Crystal & Symmetry & Method & Result \\
\hline
Cs₂CrH₅ & P4/mmm & DFT-HSE06 & optical birefringence at a wavelength of 193 nm based on the HSE06 electronic structure 0.685; index of refraction at λ = 193 nm (HSE06) 1.44 \\
Li₈TaO₆ & P1̄ & DFT-HSE06 & optical birefringence at a wavelength of 193 nm based on the HSE06 electronic structure 0.187; index of refraction at λ = 193 nm (HSE06) 2.21 \\
Cs₂AgF₄ & Cmce & DFT-HSE06 & optical birefringence at a wavelength of 193 nm based on the HSE06 electronic structure 0.218; index of refraction at λ = 193 nm (HSE06) 1.47 \\
Cr(SO₄)F & C2/c & DFT-HSE06 & optical birefringence at a wavelength of 193 nm based on the HSE06 electronic structure 0.164; index of refraction at λ = 193 nm (HSE06) 1.89 \\
Ag₂MgF₈ & P2₁/c & DFT-HSE06 & optical birefringence at a wavelength of 193 nm based on the HSE06 electronic structure 0.213 \\
kesterite-type Cu₂ZnGeS₄ & - & DFT-HSE06 & optical birefringence at a wavelength of 193 nm based on the HSE06 electronic structure 0.267; index of refraction at λ = 193 nm (HSE06) 2.51 \\
CsSi₈H & P2₁/m & DFT-HSE06 & optical birefringence at a wavelength of 193 nm based on the HSE06 electronic structure 0.129; index of refraction at λ = 193 nm (HSE06) 1.23 \\
AgMgF₅ & P1̄ & DFT-HSE06 & optical birefringence at a wavelength of 193 nm based on the HSE06 electronic structure 0.743; index of refraction at λ = 193 nm (HSE06) 1.75 \\